r²SCAN predicts that hexagonal Ti-V compound Ti$_5$V [P$\bar{6}$2m] has an average volume per atom of 16.6 A^3/atom.

HSE gives CsKPdICl3 [Pm] an average volume per atom of 37.1 A^3/atom.

HSE gives tetragonal CuAg$_2$AsTe$_4$ [I$\bar{4}$] (biaxially strained by +2% in the (110) plane) an average volume per atom of 30.6 A^3/atom.

GGA-PBEsol predicts that orthorhombic RuSi (ruthenium silicide) [Pnma] has an average volume per atom of 13.3 A^3/atom.